BiSb5Te9 (space group No. 1), neutral point defect Bi_Sb (site 4 of 5), 30-atom cell, from the pure elements; MACE-MPA-0 (machine-learned potential) (remark: doubtful: it includes the strain energy of another functional's geometry); energy of formation -0.25 eV
Mg2SSe (space group I-4m2), neutral S vacancy, 32-atom cell, from the pure elements; r2SCAN (remark: doubtful: it includes the strain energy of another functional's geometry); energy of formation 4.99 eV
ordered TiSi0.5Ge0.5 (space group No. 12), neutral point defect V_Ti, 28-atom cell, from the pure elements; PBEsol (remark: doubtful: the cell's symmetry or starting geometry may have kept it from a lower structure); energy of formation 1.88 eV
ordered SnS0.5Se0.5Te (space group No. 156), neutral point defect Sn_Te (site 2 of 2), 24-atom cell, from the pure elements; PBE+D3(BJ); energy of formation -0.23 eV
TiNiSi4 (space group No. 166), neutral point defect V_Si (10-fold site), 24-atom cell, from the pure elements; MACE-MPA-0 (machine-learned potential); energy of formation 1.42 eV
R8 elemental silicon (space group No. 148), neutral point defect H_i, 32-atom cell, from the pure elements; SevenNet-l3i5 (machine-learned potential); energy of formation -1.06 eV
WS2 (tungsten disulphide) (space group No. 194), neutral point defect H_i, 24-atom cell, S-rich; LDA (remark: doubtful: it includes the strain energy of another functional's geometry); energy of formation 1.44 eV
LaRhGe3 (space group No. 42), neutral point defect V_Ge (5-fold site), under +1.2% of biaxial strain in the (110) plane (on the ordered crystal's own axes), 25-atom cell, from the pure elements; r2SCAN (remark: doubtful: it includes the strain energy of another functional's geometry); energy of formation 1.64 eV